AgO8P2Ta (C2/m); r²SCAN; average QTAIM atomic volume of Ag 25.8 Å³; average QTAIM atomic volume of Ta 8.8 Å³; average QTAIM atomic volume of P 2.8 Å³; average QTAIM atomic volume of O 16.2 Å³
K3P7 (P41); r²SCAN+rVV10; average QTAIM atomic volume of K 22.9 Å³; average QTAIM atomic volume of P 29.3 Å³
Br5In2NaPb (Cmc21); r²SCAN+rVV10; average QTAIM atomic volume of Na 9.9 Å³; average QTAIM atomic volume of Pb 26.1 Å³; average QTAIM atomic volume of In 31.5 Å³; average QTAIM atomic volume of Br 38.5 Å³
Fe5O22P6 (P21); r²SCAN+U; average QTAIM atomic volume of Fe 8.3 Å³; average QTAIM atomic volume of P 2.8 Å³; average QTAIM atomic volume of O 15.6 Å³